When hexagonal La2CuSiAs (No. 194) is calculated with a learned potential, on a structure that the potential relaxed and DFT didn't, the volume by a learned potential, on a structure that it relaxed and DFT didn't is 24.22 Å³ per atom, the formation energy by a learned potential, on a structure that it relaxed and DFT didn't is -1.076 eV per atom and the energy above rivals by a learned potential, on a structure that it relaxed and DFT didn't is 6 meV per atom. When tetragonal Nb6ZnIn2 (No. 139) is calculated with a learned potential, on a structure that the potential relaxed and DFT didn't, the volume by a learned potential, on a structure that it relaxed and DFT didn't is 18.26 Å³ per atom, the formation energy by a learned potential, on a structure that it relaxed and DFT didn't is 0.003 eV per atom and the energy above rivals by a learned potential, on a structure that it relaxed and DFT didn't is 102 meV per atom.